## copper in Fm-3m, cubic, (111) cleavage with P replacing Cu atoms at the fracture plane, 4.52 P per nm² or 1 per 4 primitive cells of the plane, neutral cell, cut between atomic planes 2.06 Å apart, with P in the crystal before cleaving
DFT (r2SCAN) results
P Bader charge: -0.53 e
minimum P-Cu distance: 2.529 Å
out-of-plane expansion at the sheet: 0.02 Å

## amorphous TaN with one added P atom, relaxed from the largest voids, mean over sites
DFT (r2SCAN) results
remark: a learned potential made the glass
net Bader charge on P in the relaxed resting position: -1.02 e
P Bader volume at the local minimum: 18.6 Å^3
local magnetic moment of P in the relaxed position: 0.0 Bohr magnetons
shortest P–X distance (X = any atom), relaxed geometry: 2.30 Å

## indium nitride in P63mc, hexagonal, P substituting for N at an IDB*-type inversion domain boundary on (10-10), charge 0
DFT (r2SCAN) results
QTAIM charge of P in the site adjacent to the fault plane: -1.14 e
nearest-neighbour distance of P at the site closest to the fault plane: 2.416 Å
Q_Bader(P), far from the fault: -1.10 e
P nearest-neighbour distance far from the fault plane: 2.432 Å
relaxation volume far from the fault: 15.9 Å^3

## SiC in P63mc, P on C's site at the single Shockley stacking fault (3,1) on (0001), 4H polytype, Zhdanov numbers counted towards the Si face, charge +1
r2SCAN (VASP) results
QTAIM charge of P in the site adjacent to the fault plane: -2.1 e
distance from P on the site closest to the fault plane to its nearest Si neighbor: 2.143 Å
P off-site displacement (site nearest the fault plane): 0.02 Å
Q_Bader(P), far from the fault: -2.1 e
d_min(P–Si) far from the fault: 2.143 Å
P off-site displacement (far from the fault plane): 0.03 Å

## p(2×2) asymmetric-dimer reconstruction of clean Si(100), P atom (bonded to 3 Cl, and to Si of the surface) of intact adsorbed PCl3, coverage 0.85 per nm²
r2SCAN on r2SCAN+rVV10 geometries results
remark: at best metastable, as a reacted form is lower; less sure, as electrons probably drifted into a level that the hole pulls down
Bader charge of P with the core hole (hole charge included): 0.49 e
Bader electrons gained by the adsorbate upon core-hole creation (overestimates the charge transfer): 0.70

## alpha-quartz silica, substitutional carbon on the silicon site paired with substitutional phosphorus on the silicon site, charge +1, atom: P with 4 O at 1.47 to 1.58 Å, part of the defect
DFT (r2SCAN) results
ground-state Bader charge of P: 3.76 e

## zinc-blende GaP in F-43m, interstitial H, charge +1, atom: P with 1 H at 1.42 Å and 3 Ga at 2.37 Å, 1.4 Å from the defect
DFT (r2SCAN) results
ground-state Bader charge of P: -0.08 e
shift in the QTAIM atomic charge of P from its value in the defect-free crystal: 0.72 e

## hydroxylated α-Al2O3(0001), with 15.3 bridging OH per nm², P atom (in Cl2P; bonded to 2 Cl, and to O of the surface) of reacted PCl3 (split into Cl2P (on O) and HCl (with H from the slab, with no bond to the surface)), coverage 0.73 per nm²
r2SCAN on r2SCAN+rVV10 geometries results
remark: other products may be lower
ground-state Bader charge of P: 1.78 e
Bader charge of P with the core hole (hole charge included): 1.49 e
Bader electrons gained by the adsorbate upon core-hole creation (overestimates the charge transfer): 0.46